crystal, symmetry, case, functional, remark, net spin on the atom (in its Voronoi cell) [electrons]
monoclinic hafnium dioxide, P2_1/c, "indium-on-hafnium substitution adjacent to an aluminum-on-hafnium substitution, charge -1, spin 1/2, about C1 symmetry, nucleus: Hf with 7 O at 2.04 to 2.25 Å, 6.69 Å from the atom with the most spin", HSE06, this charge is never the stable one, 0.000